Formula & Space group & Functional & Energy of formation [eV/atom] \\
\hline
Cd2Zn8Te3S3Se4 & Pm, monoclinic & LDA & -0.58 \\